A C atom (bonded to 4 Si at 1.84 to 1.92 Å; 3.1 Å from the defect's centre; 1.9 Å into the 4H-SiC from the interface) at a C vacancy (charge +2; 3.7 Å into the 4H-SiC from the interface) in a stack of SiO2 on 4H-SiC(1-100) was studied in HSE06 ΔSCF (remark: atoms' shifts narrowly missed their lab check; one small model of the interface), where its ΔE_B(C 1s) relative to the mean E_B inside the 4H-SiC without the defect equals 1.26 eV. La/P co-substituted anatase TiO2 with 1 La and 1 P on the Ti sublattice per 16 f.u. (lowest arrangement found, stress-free, space group P1, the ideal anatase cell's axes a ≤ b) was studied in r2SCAN+rVV10 (remark: not checked against measurements), where its unit-cell dimension a equals 3.738 Å, its cell parameter along the b axis equals 3.868 Å, its c-axis lattice constant equals 9.800 Å, its formula unit volume V_fu equals 35.43 Å3 and its maximum absolute deviation of the lattice angles α, β, γ from 90° equals 0.3 °. A Ga atom (bonded to 5 O at 1.91 to 1.99 Å) in amorphous InGaZnO_x (In/Ga/Zn molar ratio 4/1/1) (defect-free, quenched sample 5) was studied in HSE06 on r2SCAN geometries (remark: such values missed their lab check; a learned potential made the glass), where its ⁷¹Ga quadrupolar coupling constant C_Q equals 10.1 MHz. Within r2SCAN on HSE06 geometries, the Cu_i-Zn_Al associate in α-alumina (charge +1, spin 1/2, about C1 symmetry, nucleus: O with 3 Al at 1.86 to 2.07 Å, 1 Cu at 1.95 Å and 1 Zn at 2.13 Å, 1.95 Å from the atom with the most spin) (remark: the sign means little, as η is near 1) is found to have a C_Q(¹⁷O) of 2.26 MHz. interstitial O in amorphous In-Ga-Zn-O with an In:Ga:Zn atomic ratio of 4:2:3 (at a site where it rests at charge 0 as a peroxide ion, with O bonded to Ga at 1.96 Å, Zn at 2.07 Å, and O bonded to Zn at 2.19 Å, In at 2.29 Å, In at 2.37 Å, Fermi level at the conduction band minimum, against ½O2) was studied in HSE06 (remark: a learned potential made the glass; not checked against measurements, and a related check on crystals missed; one site in one model), where its defect formation energy, q = -2 equals -0.13 eV. Within HSE06 on r2SCAN geometries, an O atom (bonded to 1 In and 3 Zn; 3.07 Å from the defect) at interstitial H (charge -1; as a hydroxyl; nearest metals Zn at 2.6 Å, In at 2.6 Å, In at 2.9 Å, In at 2.9 Å and In at 3.0 Å) in amorphous InGaZnO_x (In/Ga/Zn molar ratio 2/1/2) (remark: such values missed their lab check; a learned potential made the glass; it may ionize in a larger cell; metals trap two of the electrons, and in HSE06 such forms are almost never as stable as charge +1) is found to have a C_Q (e²qQ/h) of ¹⁷O of -3.14 MHz. Within r2SCAN+rVV10, the reaction Zr* + 4 F* + N2H4(g) → Zr vacancy + ZrF4(N2H4)(g) at a top Zr atom (originally bonded to 6 F) on β-ZrF4 (100) surface (1.54 nm² cell) (remark: not checked against measurements) is found to have an overall ΔE per removed atom of 2.34 eV. Within r2SCAN+rVV10//rev-vdW-DF2, CH3CH on the (100) surface of rhodium (remark: the same calculation in rev-vdW-DF2 missed its lab check) is found to have a formation energy ΔE_f with respect to gaseous CH4 and H2 of 1.01 eV. the second transition state in the aqueous cleavage of the Si-N bond of Si(NH2)2(OH)-NHSiH3 (a cluster model of silicon nitride) by OH⁻ (2 further explicit waters, etchant at 1 mol/L, associative path; at this point: Si-N breaks and 2 H transfers) was studied in ωB97M-V/SMD//B3LYP-D4, where its Si-N Wiberg bond order (bond to the leaving group) equals 0.42, its IAO partial charge of the central Si equals 1.74 e and its leaving-nitrogen IAO charge equals -1.06 e. PCH3* → CH3* + P* on Cu(111) was studied in optB88-vdW//rev-vdW-DF2 (remark: the same calculation in rev-vdW-DF2 missed its lab check), where its activation barrier relative to the adsorbed reactant equals 1.24 eV. An O atom (neighbours Ga at 1.89 Å (which has 4 O), Ga at 1.93 Å (4 O), Ga at 1.95 Å (4 O); 2.32 Å from the defect) at an O vacancy with one H 2.5 Å away (charge +1; as H on metal; the missing O was bonded to 3 Ga; the metals nearest to the vacant site are Ga at 1.8 Å, Ga at 2.2 Å, Ga at 2.3 Å, Zn at 2.8 Å and Ga at 3.1 Å) in amorphous InGaZnO_x (In/Ga/Zn molar ratio 1/4/1) was studied in r2SCAN ΔSCF (remark: not checked against measurements; a learned potential made the glass; without the cell's charged background, about 0.2 eV higher per unit of positive charge), where its O 1s XPS binding energy shift vs. the mean over O atoms in the defect-free film equals 0.65 eV. The V_O-N_O associate in monoclinic gallium oxide (on the O site with 4 Ga neighbours at a mean 2.01 Å and the O site with 4 Ga neighbours at a mean 2.01 Å, net spin 1 μB at charge +2 and 0 μB at charge +1, in a metastable form at charge +2) was studied in HISS (remark: this method missed its lab check), where its (2+/+) CTL above the VBM equals 1.75 eV and its (2+/+) CTL below the CBM equals 3.65 eV. Within RPBE on r2SCAN+rVV10 geometries, the short-circuited TiN(111)/wz-Al0.67Sc0.33N(0001)/TiN(111) heterostructure with each electrode terminated by its Ti plane (8 cation planes thick, ordered alloy with zigzag chains of the rarer cation, rock-salt TiN strained to fit the film, single domain, with Mg in place of all the outermost cations at its top interface, polarized toward the top interface) (remark: not checked against measurements; the electrode is strained by up to 5.6%; an interface reacted) is found to have an E_⊥ in the film (normal to the film plane, negative if opposing P) of 3.5 MV/cm. Within HSE06, a regular O atom (as a self-trapping site) near the interface of amorphous HfO2 on amorphous In3GaZn2O8 (4.3 Å into the amorphous In3GaZn2O8 from interface 2, at a site bonded to 3 In, Fermi level at the VBM of amorphous In3GaZn2O8) (remark: one site in one model; not checked against measurements) is found to have a formation energy for charge 0 with the neutral as-built site as zero of 0.00 eV. the gas-phase ligand exchange CpMo(CO)2(allyl) + SiH2Cl2 → CpMo(CO)2H + SiHCl2CH2CHCH2 was studied in ωB97X-D3(BJ), where its reaction entropy change ΔS at 298 K and a pressure of 1 bar equals 42.1 J/(mol K) and its vibrational zero-point term in Δ_rH equals -6.7 kJ/mol. aqueous-phase scission of the germanium–oxygen bond in Ge(OH)3-OGe(OH)3 (a molecular model for GeO2) by H3PO4 (1 further explicit water, etchant at 1 mol/L, an alternative to the lowest path found, associative path) was studied in LC-ωPBE-D3(BJ)/SMD//B3LYP-D4 (remark: this method missed its lab check), where its Δ‡G at 25 °C (greatest increase from the reactants or any preceding local minimum) equals 42.0 kJ/mol. The band of the bend of OH bonded to Ga and In (the lower in wavenumber of 2 such; one mode per cell) at the reacting site before the step O-GaMe2* + H2O → O-GaMe(OH)* + CH4 (earlier: GaMe3 binds at O-H and loses Me as CH4) on amorphous InGaZnO4 surface model (OH coverage = 6.9 nm⁻²) (1.2 nm² cell) was studied in PBEsol (remark: not checked against measurements; one small patch, and a learned potential made the glass; noisy force constants), where its integrated IR absorption intensity per cell, polarised along the surface normal equals 0.8 km/mol. Within PBEsol ΔSCF on r2SCAN geometries, C on O's site next to Lu on Hf's site in monoclinic HfO2 [P21/c] (charge +3, on the O site with 3 Hf at 2.04 to 2.14 Å, atom: C with 2 O at 1.32 to 1.33 Å and 2 Hf at 2.39 to 2.65 Å, part of the defect) (remark: such values missed their lab check; less sure, as charge may have moved towards the hole) is found to have a ΔE_B(C 1s) relative to C_i (q = +4) of -3.26 eV. Within LAK on r2SCAN geometries, a Zn atom (bonded to 4 O and 1 H; to 4 O without the defect; 1.78 Å from the defect) at interstitial H (charge -1; as H on metal; nearest metals Zn at 1.7 Å, Zn at 1.8 Å, Zn at 2.8 Å, Zn at 3.3 Å and Zn at 3.4 Å) in Ga-Zn-O in the amorphous phase (Ga:Zn at. ratio 1:5) (remark: such values missed their lab check; a learned potential made the glass; usually not the lowest form at this charge) is found to have an electric quadrupole interaction constant C_Q(⁶⁷Zn) of 15.6 MHz. Within HSE06 on r2SCAN geometries, BP (F-43m) with Ge on 3.12% of the B sites (1.3×10²¹ cm⁻³) (periodic array of neutral dopants, at the undoped r2SCAN lattice, no spin-orbit coupling) (remark: not checked against measurements) is found to have a folding-corrected band slope dE/dk at the Fermi surface relative to the undoped band's of 1.02, an unfolded spectral weight at the Fermi level of 78 %, a projection of the band onto Ge atoms at the Fermi surface of 6.7 % and a pre-doping band weight on the replaced atom at E_F of 1.2 %. the reaction SiHCl3* → SiHCl2* + Cl* on Si-terminated CoSi2(111) precovered with 0.7 iPr-dad per nm² (1.49 nm² cell, iPr-dad: 1,4-diisopropyl-1,4-diazabutadiene) was studied in harmonic transition-state theory on optB88-vdW//rev-vdW-DF2 (remark: the same calculation in rev-vdW-DF2 missed its lab check on clean surfaces' barriers), where its log₁₀ of the forward rate constant k_f (s⁻¹) at 200 °C equals 4.1, its log₁₀ of the forward rate constant k_f (s⁻¹) at 300 °C equals 5.5, its log₁₀ of the forward rate constant k_f (s⁻¹) at 400 °C equals 6.4, its base-10 logarithm of the per-site reverse rate constant in s⁻¹ at 300 °C and unit coverages equals -1.8 and its log10(reaction probability per collision from the gas) at 300 °C, site blocking by the layer ignored equals -5.1. Within r2SCAN on HSE06 geometries, the point defect Co_Ga in gallium nitride (charge +1, spin 5/2, about C3v symmetry, nucleus: Ga with 4 N at 1.93 to 1.99 Å, 3.19 Å from the atom with the most spin, mean of 3 alike) is found to have a ⁶⁹Ga quadrupolar coupling constant C_Q of 14.2 MHz and a Voronoi spin population of the atom of 0.011 electrons. Within HSE06-D3(BJ)//r2SCAN+rVV10, the ligand transfer F* + Hacac → acac* + HF, which hands acac to a top Sc atom (originally bonded to 5 F) on ScF3(100), fivefold site (1.62 nm² cell) (remark: r2SCAN+rVV10 missed its lab check on barriers; a higher saddle may lie on the way; a lower path may exist; a more strongly bound state lies off this path) is found to have an E_a,overall (largest rise from any state to a later one, incl. desorption) of 1.06 eV. A surface Al atom (bonded to 3 N, and to N of the adsorbate; 1.6 Å below the adsorbate-free surface's top heavy atom) beside intact adsorbed SiMe3(NMe2) on AlN(0001), with three F for every four top Al atoms (coverage 1.00 per nm²) was studied in r2SCAN ΔSCF on r2SCAN+rVV10 geometries (remark: its lab check passed, but had no case like this; the slab has an unscreened polarization field; the slab's own field lowers the top's lines by roughly 0.55 eV against the substrate's; its calibration, in a metal, may not carry over; a bond of the surface opens), where its Al 2p3/2 core-level binding energy (CLBE, from the surface's pre-adsorption vacuum level, aligned to one measured peak) equals 80.42 eV.